## gas-phase abstraction by Cl from Rh(N,N'-dimethylacetamidinate)(CO)2, giving Rh(CH3NC(CH2)NCH3)(CO)2 + HCl, Me-amd: N,N'-dimethylacetamidinate
ωB97X-D3(BJ) results
S(TS) − S(separated reactants) at 298 K and 1 bar on the doublet spin surface: -131.1 J/(mol K)
zero-point energy of the doublet transition state relative to the separated reactants: -17.2 kJ mol⁻¹

## dissociation of Mo(NH)(PF3)4* into Mo(PF3)4* and NH* on Mo/N-terminated β-Mo2N(001)
harmonic transition-state theory on r2SCAN+rVV10//rev-vdW-DF2 results
remark: the same calculation in rev-vdW-DF2 missed its lab check on barriers; a bond is so stretched that an adsorbate may be little more than its pieces; further bonds break past the saddle
log10 of the forward rate constant in s⁻¹ at 200 °C: 8.1
log10 of the forward rate constant in s⁻¹ at 300 °C: 9.0
log10 of the forward rate constant in s⁻¹ at 400 °C: 9.7